Simulation summary

- Ge-doped m-ZrO2 (P21/c), 6.25 cat% Ge, lattice-matched to the polar phase's (111) plane under +2% biaxial strain, own minimum-energy orientation, cation disorder from a single Zr30Ge2O64 SQS: r2SCAN (remark: not checked against measurements) shortest edge of the pseudocubic cell 4.981 Å, middle edge of the pseudocubic cell 5.185 Å, longest edge of the pseudocubic cell 5.313 Å